First-principles data

compound	symmetry	system	functional	remark	result	experiment
(001) Mo2WNb3 surface	No. 74	film thickness 13.6 Å	SG4	-	work function 4.54 eV	-
Mg4Se3S	P-43m	-	PET-OMat-S (machine-learned potential)	-	shear modulus (Hill average) 16.01 GPa; Young's modulus (Hill average) 43.11 GPa; energy of mixing from MgSe and MgS in the F-43m structure 5.679 meV/atom; Poisson's ratio (Hill average) 0.346; longitudinal speed of sound in a polycrystal 4.821 km/s; transverse speed of sound in a polycrystal 2.338 km/s	-
K2RbSbBr6	No. 146	S_{Br} center (site 2 of 2), 1/18 substitution	r2SCAN+D3(BJ)-ATM	-	net spin moment of the cell 1 μB; largest spin moment on one atom 0.173 μB	-
AuSr8P5	No. 82	-	r2SCAN meta-GGA	-	lattice constant a 9.347 Å; lattice constant c 9.250 Å	-
titanium trisulfide	-	Ti_{S}× center (4-fold site) in a sheet, supercell of 32 atoms	HSE06 hybrid DFT	-	height between the outermost atoms 5.659 Å; mean outward shift of the defect site's first shell of neighbours 0.289 Å; largest shift of a host atom 0.486 Å	-
PbZnYb	-	slab model of the (10-10) surface, thickness ≈ 8 Å, Cd substituted for the outermost Zn	TM	4f levels left out	calculated band gap 0.00 eV	-
AlCr3Mn2S8	No. 166	S_{i}× center, pure-element reservoirs, 28-atom supercell	HSE06 hybrid DFT	doubtful: it includes the strain energy of another functional's geometry	formation energy 2.15 eV	-
RhBiBr6	-	V_{Bi}× center in a sheet, pure-element reservoirs, 32-atom supercell	r2SCAN+D3(BJ)	doubtful: it includes the strain energy of another functional's geometry	formation energy 5.07 eV	-
wurtzite-stannite CdCu2SiS4	-	Zr_{Cu} center, 25% Zr-doped	B3LYP	doubtful: a hybrid seldom loses a moment, so this one has probably kept a false state from its start	calculated widest gap near the Fermi level 0.422 eV; calculated gap between filled and empty levels 0.000 eV; net spin moment of the cell 0.000 μB; largest spin moment on one atom 0.000 μB	undoped CdCu2SiS4 (orthorhombic, Pmn21): band gap = 2.45 eV
InSb3STe5	Cm	-	r2SCAN+D3(BJ)	-	electron effective mass 0.20 electron masses	-
(100) CuPtRhNb surface	No. 119	film thickness 5.9 Å	r2SCAN meta-GGA	-	mean distance to the nearest neighbour 2.645 Å; distance between the film's outermost nuclei 3.888 Å; shortest distance between two atoms 2.585 Å	-
La3Ni4Si2	C2/m	(110) surface, 14.9 Å film	r2SCAN meta-GGA	-	surface energy 1.30 J/m²	-
(100) AcHO2 surface	No. 4	film thickness 17.0 Å	HSE06 hybrid DFT	-	distance between the film's outermost nuclei 17.00 Å; shortest distance between two atoms 0.959 Å	-
Ga2LaGe2	No. 164	-	r2SCAN+SOC	-	density of states within about 0.2 eV of the Fermi level 0.353 states/eV per atom	-
FeRbS2O8	No. 147	-	HSE06 hybrid DFT	not the ground state	calculated widest gap near the Fermi level 3.710 eV; calculated gap between filled and empty levels 3.710 eV; largest spin moment on one atom 4.248 μB	-
Fe3GeTe2	P63/mmc	sheet, 1 layer	r2SCAN+rVV10	-	work function 4.65 eV	-